Q: What does PBEsol on HSE06 geometries give for an N dangling bond (backed by two Si) (charge +1; 0.2 Å into the Si from the interface; nearest its centre are N at 0.0 Å, Si at 1.7 Å and Si at 1.7 Å) in a stack of nitrided SiO<sub>2</sub> on (110) silicon (remark: atoms' shifts narrowly missed their lab check; one small model of the interface; the defect has rebonded away from its first site)?
A: The defect-induced initial-state ΔE<sub>B</sub>(Si 2p) for one atom at a distance of 3.8 Å from the defect center is 0.23 eV, the defect-induced initial-state ΔE<sub>B</sub>(O 1s) for one atom at a distance of 3.9 Å from the defect center is -0.02 eV, the defect-induced Si 2p core-level binding energy shift (initial-state approximation, single atom at 4.0 Å from the defect centre, lower-valued of 2 groups there) is 0.31 eV and the change in Si 2p binding energy on introducing the defect (initial-state model, single atom, higher in value of 2 kinds of site 4.0 Å from the defect centre) is 0.39 eV.